Computed values

At the HSE06, as a correction to r2SCAN+rVV10 level, the (001) surface of SrSnO2 (space group Pmmn) shows an ionisation energy (IE) of the most stable crystal face calculated with HSE06 of 5.74 eV and a depth of the HSE06 conduction band minimum below the vacuum level of 3.94 eV.
According to HSE06, as a correction to r2SCAN+rVV10, the (010) surface of Cd5SeS4 (space group Cmc21) has an ionisation energy (IE) of the most stable crystal face calculated with HSE06 of 6.51 eV and a depth of the HSE06 conduction band minimum below the vacuum level of 4.47 eV.
According to HSE06, as a correction to r2SCAN+rVV10, a (110)-oriented surface of chalcopyrite CuBSe2 has an ionisation energy (IE) of the most stable crystal face calculated with HSE06 of 5.37 eV and a depth of the HSE06 conduction band minimum below the vacuum level of 3.01 eV.
According to HSE06, as a correction to r2SCAN+rVV10, a (11-1)-oriented surface of ordered AgGaTe0.5Se1.5 (space group C2) has an ionisation energy (IE) of the most stable crystal face calculated with HSE06 of 5.79 eV and a depth of the HSE06 conduction band minimum below the vacuum level of 4.34 eV.
According to HSE06, as a correction to r2SCAN+rVV10, a (100)-oriented surface of Cd2ZnS3 (space group Imm2) has an ionisation energy (IE) of the most stable crystal face calculated with HSE06 of 6.63 eV and a depth of the HSE06 conduction band minimum below the vacuum level of 4.17 eV.
At the HSE06, as a correction to r2SCAN+rVV10 level, a (110)-oriented surface of AgCd2GaS4 (space group Pmn21) shows an ionisation energy (IE) of the most stable crystal face calculated with HSE06 of 6.44 eV and a depth of the HSE06 conduction band minimum below the vacuum level of 4.12 eV.
According to HSE06, as a correction to r2SCAN+rVV10, a (11-20)-oriented surface of HgInPSe (space group R3m) has an ionisation energy (IE) of the most stable crystal face calculated with HSE06 of 5.56 eV and a depth of the HSE06 conduction band minimum below the vacuum level of 4.83 eV.
According to HSE06, with the vacuum from r2SCAN, a (001)-oriented surface of Sr3Er2O5Br2 (space group I4/mmm) (remark: 4f levels left out) has an ionisation energy (IE) of the most stable crystal face calculated with HSE06 of 7.23 eV and a depth of the HSE06 conduction band minimum below the vacuum level of 2.40 eV.
At the HSE06, as a correction to r2SCAN+rVV10 level, a (001)-oriented surface of AgIn3As2Te2 (space group P-4m2) shows an ionisation energy (IE) of the most stable crystal face calculated with HSE06 of 5.06 eV and a depth of the HSE06 conduction band minimum below the vacuum level of 4.50 eV.
At the HSE06, as a correction to r2SCAN level, a (21-1)-oriented surface of La3BiO6 (space group P21/m) shows an ionisation energy (IE) of the most stable crystal face calculated with HSE06 of 6.19 eV and a depth of the HSE06 conduction band minimum below the vacuum level of 2.13 eV.
According to HSE06, as a correction to r2SCAN+rVV10, the (110) surface of AgInSnSe4 (space group I-4) (remark: a learned potential puts a cut that couldn't be used 0.12 J/m² lower) has an ionisation energy (IE) of the most stable crystal face calculated with HSE06 of 6.06 eV and a depth of the HSE06 conduction band minimum below the vacuum level of 4.47 eV.
At the HSE06, as a correction to r2SCAN+rVV10 level, the (100) surface of Cu2MgSiSe2S2 (space group C2) shows an ionisation energy (IE) of the most stable crystal face calculated with HSE06 of 5.53 eV and a depth of the HSE06 conduction band minimum below the vacuum level of 2.99 eV.
At the HSE06, as a correction to r2SCAN+rVV10 level, a (001)-oriented surface of scheelite zirconium germanate shows an ionisation energy (IE) of the most stable crystal face calculated with HSE06 of 8.76 eV and a depth of the HSE06 conduction band minimum below the vacuum level of 2.97 eV.
According to HSE06, as a correction to r2SCAN+rVV10, a (110)-oriented surface of ordered AlSb0.75As0.25 (space group P-43m) has an ionisation energy (IE) of the most stable crystal face calculated with HSE06 of 5.27 eV and a depth of the HSE06 conduction band minimum below the vacuum level of 3.75 eV.
According to HSE06, as a correction to r2SCAN+rVV10, a (11-1)-oriented surface of AgHg2InS4 (space group Cm) has an ionisation energy (IE) of the most stable crystal face calculated with HSE06 of 5.89 eV and a depth of the HSE06 conduction band minimum below the vacuum level of 5.15 eV.
According to HSE06, as a correction to r2SCAN+rVV10, the (110) surface of NaGe2N3 (space group Cmc21) has an ionisation energy (IE) of the most stable crystal face calculated with HSE06 of 5.63 eV and a depth of the HSE06 conduction band minimum below the vacuum level of 1.35 eV.
At the HSE06, as a correction to r2SCAN+rVV10 level, a (011)-oriented surface of Ge(TeO3)2 (space group P21/c) shows an ionisation energy (IE) of the most stable crystal face calculated with HSE06 of 7.36 eV and a depth of the HSE06 conduction band minimum below the vacuum level of 2.08 eV.
According to HSE06, as a correction to r2SCAN+rVV10, a (010)-oriented surface of Ba2InSbSe5 (space group Cmc21) (remark: about 0.6 eV less on a face of like energy) has an ionisation energy (IE) of the most stable crystal face calculated with HSE06 of 5.77 eV and a depth of the HSE06 conduction band minimum below the vacuum level of 4.30 eV.
At the HSE06, as a correction to r2SCAN+rVV10 level, a (11-20)-oriented surface of magnesium zirconate (space group R3c) shows an ionisation energy (IE) of the most stable crystal face calculated with HSE06 of 8.20 eV and a depth of the HSE06 conduction band minimum below the vacuum level of 1.75 eV.
At the HSE06, with the vacuum from r2SCAN+rVV10 level, a (10-12)-oriented surface of HoAgSeS (space group P3m1) (remark: 4f levels left out) shows an ionisation energy (IE) of the most stable crystal face calculated with HSE06 of 5.83 eV and a depth of the HSE06 conduction band minimum below the vacuum level of 3.04 eV.
According to HSE06, as a correction to r2SCAN+rVV10, a (0001)-oriented surface of Te4O9 (space group R-3) has an ionisation energy (IE) of the most stable crystal face calculated with HSE06 of 7.37 eV and a depth of the HSE06 conduction band minimum below the vacuum level of 3.65 eV.
At the HSE06, as a correction to r2SCAN+rVV10 level, a (011)-oriented surface of LaGaTe2 (space group P21/m) (remark: about 1.2 eV more on a face of like energy) shows an ionisation energy (IE) of the most stable crystal face calculated with HSE06 of 4.59 eV and a depth of the HSE06 conduction band minimum below the vacuum level of 3.17 eV.
According to HSE06, as a correction to r2SCAN+rVV10, a (130)-oriented surface of Ca4N2S (space group Cmcm) has an ionisation energy (IE) of the most stable crystal face calculated with HSE06 of 3.54 eV and a depth of the HSE06 conduction band minimum below the vacuum level of 1.62 eV.
According to HSE06, as a correction to r2SCAN+rVV10, a (100)-oriented surface of ordered ZnTe0.5Se0.5 (space group P-4m2) has an ionisation energy (IE) of the most stable crystal face calculated with HSE06 of 5.78 eV and a depth of the HSE06 conduction band minimum below the vacuum level of 3.74 eV.